Simulation summary

## CsCl-type RuAl(110) capped with a thin melt-quenched Al2O3 layer, layer of 50 atoms per nm², mean of 2 samples, 101 Å² surface cell
LAK + Boltzmann transport results
remark: the same calculation in r2SCAN missed its lab check on pure metals; a learned potential made the layer
diffuse scattering fraction 1 - p (0 for specular scattering): 0.664
thickness-normalized surface resistivity contribution, Δρ·t per surface, thick film, current-direction average: 7.27 μΩ cm nm
surface-scattering contribution to the resistivity–thickness product per surface, thick-film limit, current along [001]: 3.34 μΩ cm nm
surface-scattering contribution to the resistivity–thickness product per surface, thick-film limit, current along [1-10]: 11.21 μΩ cm nm